Computed values

When the alpha-cristobalite GeO2 (100) surface (terminated by GeO over O) is calculated with r2SCAN, the E_surf is 1.09 J/m2.